{"compound": "wurtzite GaN", "space_group": "P63mc", "system": "Li on Ga's site next to a vacancy of N, charge 0, spin 1/2, about Cs symmetry, nucleus: Ga with 3 N at 1.90 to 1.91 Å, with the most spin, mean of 2 alike", "method": "DD-PBE0 on HSE06 geometries", "remark": "this charge is never the stable one", "⁶⁹Ga nuclear quadrupole coupling eQV_zz/h [MHz]": 73.3, "atomic spin population (Voronoi partitioning) [electrons]": 0.198}
{"compound": "beta-gallium(III) oxide", "space_group": "C2/m", "system": "K atom occupying a Ga lattice site, charge +2, spin 2, on the Ga site with 4 O at a mean 1.84 Å, about C1 symmetry, nucleus: Ga with 6 O at 1.87 to 2.10 Å, 5.26 Å from the atom with the most spin", "method": "DD-PBE0 on HSE06 geometries", "remark": "a lower, rearranged state exists; the ground state is unsure", "⁶⁹Ga nuclear quadrupole coupling eQV_zz/h [MHz]": -19.7, "atomic spin population (Voronoi partitioning) [electrons]": -0.008}